DFT results

crystal  symmetry  case  functional  atomic spin population (Voronoi partitioning) [electrons]  s-projected spin magnetization within the atom's PAW sphere [electrons]  l = 1 component of the spin population in the atom's PAW sphere [electrons]  integrated d spin density inside the atomic PAW sphere [electrons]  f-orbital spin population in the atom's PAW sphere [electrons]
cubic yttria  Ia3̄  Hᵢ–Zr_Y, charge -1, spin 1/2, on the Y site with 6 O at a mean 2.28 Å, about C1 symmetry, nucleus: Y with 6 O at 2.25 to 2.36 Å, 3.78 Å from the atom with the most spin  HSE06  0.063  0.001  0.009  0.031  0.003